Computed values

| Compound | System | Method | Remark | Core-level C 1s binding-energy shift (relative to C bonded to 2 H and 2 C in gaseous butanal, 1.52 and 1.52 Å from its heavy neighbours) [eV] |
|---|---|---|---|---|
| a-SiO2 functionalized with OH at 4.1 groups/nm² | C atom (in a molecule with no bond to the surface; bonded to 2 H and 2 C; C-C 1.52 Å) of intact adsorbed butanal, surface concentration Γ = 0.69 nm⁻² | HSE06 ΔSCF on r2SCAN+rVV10 geometries | not checked against measurements; one small patch, and a learned potential made the glass; the surface is metastable, as it has a lower form; at best metastable, as a reacted form is lower | -0.42 |